Simulation summary

Within r²SCAN, a Te substitutional on Bi in tetragonal Cs2Sr2AsBi in No. 99 (substituted fraction x = 1/4) is found to have a ΔE_sub of -0.61 eV.
An In substitutional on Ti in tetragonal Ti2Ag in No. 139 (substituted fraction x = 1/18) was studied in MACE-MPA-0 (machine-learned potential), where its ΔE_sub equals 0.20 eV.
A Ge substitutional on Ga in hexagonal Hf4AuGaN2 in No. 187 (substituted fraction x = 1/4) was studied in r²SCAN, where its ΔE_sub equals -0.02 eV.
Within PET-MAD-S 1.6 (machine-learned potential), a Ta substitutional on Nb (next to 8 Nb) in cubic Nb9Mo7 in No. 221 (substituted fraction x = 1/18) is found to have a ΔE_sub of -0.05 eV.
Ga substituting for Al in CaAl2B2O7 in R32 (1 in 8) was studied in HSE06, where its ΔE_sub equals 3.06 eV.
A Ta substitutional on Nb in 1T-niobium disulfide (substituted fraction x = 1/9) was studied in HSE06+D3(BJ) (remark: doubtful: it includes the strain energy of another functional's geometry), where its ΔE_sub equals -0.32 eV.
Within GGA-PBEsol, a Fe substitutional on vanadium in rhombohedral HfTi3VN5 in No. 160 (substituted fraction x = 1/4) (remark: doubtful: two programs disagree under PBEsol) is found to have a ΔE_sub of 2.46 eV.
Within LDA, Au substituting for Bi in MgBi2O6 in P42/mnm (1 in 8) (remark: doubtful: it includes the strain energy of another functional's geometry) is found to have a ΔE_sub of 3.57 eV.
Within SevenNet-l3i5 (machine-learned potential), Y substituting for Hf in Hf2Ge in I4/mcm (1 in 16) is found to have a ΔE_sub of 0.32 eV.
Within PET-OMat-S (machine-learned potential), a Zn substitutional on Mn in cubic TiMnRuAl in No. 216 (substituted fraction x = 1/8) is found to have a ΔE_sub of 0.29 eV.
Within GGA-PBEsol, an O substitutional on N in tetragonal manganese(II) nitride (Mn3N2) in No. 123 (substituted fraction x = 1/16) is found to have a ΔE_sub of -1.43 eV.
A P substitutional on N in tetragonal Hf2CN in No. 141 (substituted fraction x = 1/8) was studied in HSE06 (remark: doubtful: it includes the strain energy of another functional's geometry), where its ΔE_sub equals 3.03 eV.
Within LDA, a S substitutional on I in orthorhombic gold(I) iodide (AuI) in No. 67 (substituted fraction x = 1/16) (remark: doubtful: it includes the strain energy of another functional's geometry) is found to have a ΔE_sub of 1.18 eV.
A Sc substitutional on Ba (20-fold site) in orthorhombic barium orthosilicate (substituted fraction x = 1/8) was studied in BEEF-vdW, where its ΔE_sub equals 2.04 eV.
An O substitutional on N (next to 4 Hf and 2 Zr) in monoclinic Hf3ZrN2 in No. 12 (substituted fraction x = 1/12) was studied in r²SCAN, where its ΔE_sub equals -1.59 eV.
Within mBEEF, a Ti substitutional on Sc (12-fold site) in monoclinic Sc5Pd4Si6 in No. 12 (substituted fraction x = 1/10) (remark: doubtful: it includes the strain energy of another functional's geometry) is found to have a ΔE_sub of 0.60 eV.
Tl substituting for Sn (next to 2 Ge, 1 Si and 1 Sn) in Sn3Ge3Si2 in Pm (1 in 12) was studied in HSE06, where its ΔE_sub equals 1.22 eV.
Within HSE06, an In substitutional on Ge in tetragonal Ni9Ge2As in No. 123 (substituted fraction x = 1/8) is found to have a ΔE_sub of 0.84 eV.
Ti substituting for Ca (4-fold site) in Ca5Pd2 in P-1 (1 in 20) was studied in r²SCAN+rVV10+SOC (remark: doubtful: it includes the strain energy of another functional's geometry), where its ΔE_sub equals 1.31 eV.
A Cr substitutional on Mo in hexagonal W2MoS4Se2 in No. 187 (substituted fraction x = 1/4) was studied in BEEF-vdW (remark: doubtful: it includes the strain energy of another functional's geometry), where its ΔE_sub equals 0.67 eV.
Within LDA, a Sb substitutional on Te (site 4 of 4) in orthorhombic HfSnTe4 in No. 36 (substituted fraction x = 1/24) (remark: doubtful: it includes the strain energy of another functional's geometry) is found to have a ΔE_sub of 0.63 eV.
Within PET-MAD-S 1.6+D3(BJ) (machine-learned potential), a Ge substitutional on In (next to 4 As) in triclinic In2Ga5P2As5 in No. 1 (substituted fraction x = 1/4) is found to have a ΔE_sub of 0.77 eV.
A Sn substitutional on Si (site 5 of 5) in monoclinic Si5C7 in No. 6 (substituted fraction x = 1/20) was studied in r²SCAN+D3(BJ), where its ΔE_sub equals 3.56 eV.
An As substitutional on Te (next to 1 Hg and 3 Zn) in monoclinic HgZnSTe in No. 3 (substituted fraction x = 1/6) was studied in HSE06+D3(BJ), where its ΔE_sub equals 1.45 eV.
Within PET-MAD-S 1.6 (machine-learned potential), In substituting for Zn (12-fold site) in AgCu4Zn8 in C2/m (1 in 16) is found to have a ΔE_sub of 0.41 eV.
Within mBEEF, an I substitutional on Cl (site 1 of 2) in trigonal Bi2STeCl2 in No. 156 (substituted fraction x = 1/8) (remark: doubtful: it includes the strain energy of another functional's geometry) is found to have a ΔE_sub of 0.79 eV.
An Al substitutional on Pt (next to 3 Pt and 3 Te) in mitrofanovite Pt3Te4 in No. 166 (substituted fraction x = 1/12) was studied in LDA (remark: doubtful: it includes the strain energy of another functional's geometry), where its ΔE_sub equals 0.32 eV.
Within MACE-MPA-0 (machine-learned potential), a Li substitutional on In in wolframite-type indium niobate (substituted fraction x = 1/8) is found to have a ΔE_sub of 1.39 eV.
Within rVV10, a Cl substitutional on Se (site 2 of 3) in monoclinic Hf2Se3Te in No. 6 (substituted fraction x = 1/12) is found to have a ΔE_sub of -0.68 eV.
A S substitutional on O (next to 1 Ge) in melilite-type Ba2MgGe2O7 (substituted fraction x = 1/14) was studied in MACE-MPA-0 (machine-learned potential), where its ΔE_sub equals 2.68 eV.
A Bi substitutional on In in monoclinic MnCo2InN in No. 10 (substituted fraction x = 1/6) was studied in MACE-MPA-0 (machine-learned potential) (remark: not the ground state), where its ΔE_sub equals 1.02 eV.
Within r²SCAN, a Ni substitutional on Pt (11-fold site) in tetragonal Pt5SnP in No. 123 (substituted fraction x = 1/20) is found to have a ΔE_sub of 0.02 eV.